When triclinic Cr2Cs2O9V2 [P1] is calculated with DFT-r2SCAN, the magnetic moment is 0.40 μB per atom.
When orthorhombic CoFe [Cmmm] ([001] axis strained uniaxially by -1%) is calculated with DFT-PBE, the magnetic moment is 2.13 μB per atom. Experiment gives unstrained CoFe (Pm-3m) a saturation moment per atom of 2.42 μB (ordered alloy).
We ran DFT-r2SCAN on FeCoNi2 [Pmm2] and found that its magnetic moment is 1.52 μB per atom.
When monoclinic manganese chloride (MnCl2) [C2/m] (under biaxial strain of -2% in the (001) plane) is calculated with DFT-HSE06, the magnetic moment is 0.00 μB per atom.
We ran PBE+D3(BJ) on rhombohedral vanadium(III) chloride (VCl3) [R-3] (under 4 GPa pressure) and found that its magnetic moment is 0.50 μB per atom.
We ran DFT-PBE on monoclinic Nb2O8VW [C2/m] (under biaxial strain of -0.8% in the (100) plane) (remark: not the ground state) and found that its magnetic moment is 0.17 μB per atom.
We ran DFT-HSE06 on BaMn2As2 [I4/mmm] and found that its magnetic moment is 0.00 μB per atom.
When tetragonal FeNbO6Pb2 [P4/mmm] (ε_biax = +1.6% in the (001) plane, all other strains zero) is calculated with SCAN, the magnetic moment is 0.49 μB per atom.